Simulation summary

tetragonal RuO2 (#136), rutile structure, uniaxial tensile stress along [100] / DFT-r2SCAN (remark: not checked against measurements; run without spin, though a magnetic state lies lower at the highest stress; in r2SCAN an instability sets in before the peak) / engineering tensile strain at the peak stress: 27.5 %